First-principles data

PET-OMat-S (machine-learned potential) gives ordered ZnS0.5Se0.5 in #156 a Voigt–Reuss–Hill shear modulus of 29.42 GPa, an E_VRH of 76.20 GPa, a C11 of 103.2 GPa, a C12 of 46.05 GPa, a C13 of 34.74 GPa and a C33 of 120.4 GPa. DFT-PBEsol gives Hg2MgS2Se in #119 a Voigt–Reuss–Hill shear modulus of 15.65 GPa, an E_VRH of 42.93 GPa, a C11 of 85.15 GPa, a C12 of 36.94 GPa and a C13 of 49.62 GPa. MACE-MPA-0 (machine-learned potential) gives Ga3ScO6 in #146 a Voigt–Reuss–Hill shear modulus of 74.68 GPa, an E_VRH of 197.0 GPa, a C11 of 317.4 GPa, a C12 of 155.6 GPa, a C13 of 108.8 GPa and a C33 of 265.7 GPa. MACE-MPA-0 (machine-learned potential) gives TiNi4Al in #216 a Voigt–Reuss–Hill shear modulus of 69.07 GPa, an E_VRH of 181.6 GPa, a C11 of 230.6 GPa, a C12 of 129.1 GPa, a C44 of 84.90 GPa and an isotropic Poisson ratio (VRH) of 0.314. PET-MAD-S 1.6+D3(BJ) (machine-learned potential) gives GaBNP in P3m1 a Voigt–Reuss–Hill shear modulus of 113.2 GPa, an E_VRH of 276.1 GPa, a C11 of 347.2 GPa, a C12 of 77.46 GPa, a C13 of 49.83 GPa and a C33 of 431.3 GPa. PET-OMAD-S (machine-learned potential) gives Nb2MoGe2Si4 in #8 a Voigt–Reuss–Hill shear modulus of 115.5 GPa and an E_VRH of 280.0 GPa. SevenNet-0 (machine-learned potential) predicts that WTiSi2 in #26 has a Voigt–Reuss–Hill shear modulus of 51.97 GPa, an E_VRH of 143.3 GPa, an isotropic Poisson ratio (VRH) of 0.379, a longitudinal wave velocity of the polycrystalline aggregate of 5.690 km/s, a transverse wave speed cT in a polycrystalline solid of 2.512 km/s and a Debye temperature from elastic constants of 346.1 K. DFT-PBEsol predicts that GaInN2 in P4/mmm has a Voigt–Reuss–Hill shear modulus of 112.9 GPa, an E_VRH of 282.5 GPa, a C11 of 359.4 GPa, a C12 of 70.83 GPa, a C13 of 134.7 GPa and a C33 of 300.7 GPa.